We ran r2SCAN+rVV10 on Co-site Mn at the Si-terminated CoSi$_{2}$(111)–BLG coincidence interface (one solute atom per 1.10 nm², matched at 3:7 surface cells, rotated by 10.9°, graphene strained by 0.1% and 0.1%) (remark: not checked against measurements; an idealized interface, with no sites tried inside the graphene) and found that its segregation energy at the most stable site, relative to a substitutional site in bulk CoSi$_{2}$ (negative = favorable segregation) is -0.45 eV.
When C replacing Si at the CoSi$_{2}$(111)/w-AlN(000$\bar{1}$) coincidence interface (Si-terminated CoSi$_{2}$, N-terminated AlN) (A = 1.10 nm² per solute, coincidence lattice of 9:13 surface meshes, azimuthal rotation 13.9°, AlN strained by 0.7% and 0.7%) is calculated with PBEsol (remark: not checked against measurements; an idealized interface, with no sites tried inside the AlN; may depend strongly on the coverage), the segregation energy at the most stable site, relative to a substitutional site in bulk CoSi$_{2}$ (negative = favorable segregation) is -0.76 eV.
We ran PBEsol on Mo incorporated on the Si sublattice where Si-terminated CoSi$_{2}$(111) meets N-terminated WC-type TaN(0001) in a coincidence lattice (A = 0.86 nm² per solute, coincidence lattice of 7:12 surface meshes, azimuthal rotation 10.9°, TaN strained by -2.2% and -2.2%) (remark: not checked against measurements; an idealized interface, with no sites tried inside the TaN; a lower structure may exist; the clean interface may be only metastable) and found that its segregation energy at the most stable site, relative to a substitutional site in bulk CoSi$_{2}$ (negative = favorable segregation) is -0.82 eV.
When Cl_Si at the Σ3 (112)[1$\bar{1}$0] STGB in fluorite-structured CoSi$_{2}$ (solute on the Si site 3.2 Å away from the interface plane, boundary area of 1.04 nm² per solute atom) is calculated with r²SCAN (remark: not checked against measurements), the segregation energy E$_{seg}$ (zero: solute substituting in bulk CoSi$_{2}$, negative: bound) is -0.19 eV.